compound & system & method & remark & E_c − E(+1/-1), lowest-energy site for each charge state [eV] \\
\hline
hydrogen interstitial in a-InGaZnO4 & S2 (168-atom structural model) & DFT (r2SCAN) & a learned potential made the glass; not checked against measurements; the RPA puts such levels lower in energy; the trap may ionise in a larger cell & -0.90 \\